Ca2GeF8 (C2/m); DFT (r2SCAN); mean bond length between the Ca site and its 8 nearest neighbours 2.374 Å